First-principles data

compound; case; method; remark; result
amorphous multicomponent oxide with In, Ga and Zn cations in a mole ratio of 2:3:1; 102 O atoms, quenched sample no. 4, free of defects; HSE06 on r2SCAN geometries; "such values missed their lab check; a learned potential made the glass"; "site-averaged absolute value of C_Q for ¹⁷O (all O sites) 4.54 MHz; mean absolute value of C_Q (e²qQ/h) for ¹⁷O at the 72 sites bound to 3 metal centres 5.18 MHz; mean absolute value of C_Q (e²qQ/h) for ¹⁷O at the 29 sites bound to 4 metal centres 2.94 MHz"
amorphous multicomponent oxide with In, Ga and Zn cations in a mole ratio of 3:2:1; 102 O atoms, quenched sample no. 4, free of defects; r2SCAN; "such values missed their lab check; a learned potential made the glass"; "site-averaged absolute value of C_Q for ¹⁷O (all O sites) 3.73 MHz; mean absolute value of C_Q (e²qQ/h) for ¹⁷O at the 46 sites bound to 3 metal centres 4.80 MHz; mean absolute value of C_Q (e²qQ/h) for ¹⁷O at the 55 sites bound to 4 metal centres 2.85 MHz"
amorphous multicomponent oxide with In, Ga and Zn cations in a mole ratio of 1:1:2; 90 O atoms, quenched sample no. 8, free of defects; HSE06 on r2SCAN geometries; "such values missed their lab check; a learned potential made the glass"; "site-averaged absolute value of C_Q for ¹⁷O (all O sites) 3.64 MHz; mean absolute value of C_Q (e²qQ/h) for ¹⁷O at the 39 sites bound to 3 metal centres 4.80 MHz; mean absolute value of C_Q (e²qQ/h) for ¹⁷O at the 51 sites bound to 4 metal centres 2.76 MHz"